Simulation summary

1. non-crystalline Ga-Zn oxide of metal composition Ga:Zn = 2:1, O atom (bonded to 2 Ga and 1 Zn; 2.95 Å from the defect) at an O vacancy (charge 0; the missing O was bonded to 2 Ga and 1 Zn; nearest metals Ga at 1.5 Å, Ga at 1.7 Å, Zn at 2.6 Å, Zn at 3.2 Å and Ga at 3.6 Å): DFT-r2SCAN (remark: not checked against measurements; a learned potential made the glass; with the core hole its sign may differ) initial-state O 1s binding-energy shift (relative to its element's mean in the defect-free film) 0.42 eV, initial-state O 1s binding-energy shift (relative to the same atom without the defect) 0.01 eV
2. encounter complex of Co(acac)2 and (CH3)2NNH2 prior to gas-phase protonolysis of an acac ligand, forming Co(CH3N(CH3)NH)(acac) + Hacac, quartet; Hacac: acetylacetone (enol), acac: acetylacetonate: ωB97X-D3(BJ) H-O distance (bond that the reaction forms) 2.27 Å, H-O Mayer bond order (bond that the reaction forms) 0.03
3. BSG (Si30B8O72, B:Si = 4:15), one HF molecule, at one cell's bottleneck, in a ring of 6 Si, 1 B and 7 O atoms, centred 2.13 Å from the nearest atom of the undisturbed glass, closest contact H to O 1.59 Å, at the transition state: r2SCAN+rVV10 (remark: the glass is a bond-switching model; one of the path's saddles is unconfirmed, so the barrier may be too low) Bader charge of the molecule -0.05 e, bond length in the molecule 0.952 Å, largest displacement of an atom of the glass 0.50 Å, strain energy of the glass 0.30 eV
4. (0001) face of beta-Si3N4 bearing 6.0 NH2 and 6.0 NH species per square nanometre, N atom (in a molecule with no bond to the surface; bonded to 2 C and Hf; one of 3 alike) of intact adsorbed HfCp(NMe2)3, adsorbed at a surface density of 0.67 × 10¹⁴ per cm²: r2SCAN ΔSCF on r2SCAN+rVV10 geometries (remark: its lab check passed, but had no case like this) core-level N 1s binding energy (from the vacuum level of the adsorbate-free surface, calibrated to one measured line) 402.19 eV, core-level N 1s binding-energy shift (relative to the substrate's own line) 1.77 eV, initial-state part of the N 1s shift (relative to the substrate's own line) 1.35 eV, final-state (screening) part of the N 1s shift (relative to the substrate's own line) 0.42 eV
5. Os in P63/mmc, in shear on (0001) along [2-1-10], other stresses relaxed: DFT-r2SCAN (remark: past the first instability in r2SCAN) volume change (at 10.5% shear strain) 0.7 %, volume change (at 12.2% shear strain) 0.9 %, volume change (at 14% shear strain) 1.1 %, volume change (at 15.6% shear strain) 1.3 %, volume change (at 17.5% shear strain) 1.6 %, volume change (at 21% shear strain) 2.1 %
6. Dy2O3 in Ia-3, #206, Ag(i): DD-RSH-CAM (remark: a lower state may be missing; the carriers may be the host's own; less sure for a partly filled d or f shell; a charge may not be stable; the host's gap may be too wide; this method missed its lab check) transition level above valence band (+3/+2) 1.13 eV, transition level below conduction band (+3/+2) 5.59 eV
7. Al(C2H5)2(acac) adsorbed on Al-terminated Ni2Al3(10-11), acac: acetylacetonate: detailed balance with unit sticking on rev-vdW-DF2 (remark: this method missed its lab check on binding energies) log10 of the desorption rate constant in s⁻¹ (200 °C) -9.1, log10 of the desorption rate constant in s⁻¹ (300 °C) -3.9, log10 of the desorption rate constant in s⁻¹ (400 °C) -0.4
8. α-cristobalite SiO2(101) surface with 4.9 single silanol groups per nm², band of the Si-O stretch of OH bonded to Si (mixed with the motion of the slab's own bonds; bend of OH bonded to Hf and Si; 6 modes per cell) at the reacting site after the step O-H* + Hf(OiPr)4 → O-Hf(OiPr)3* + iPrOH, 1.6 nm² supercell: rev-vdW-DF2 (remark: the product may have lower forms) mean length of the stretching bonds 1.632 Å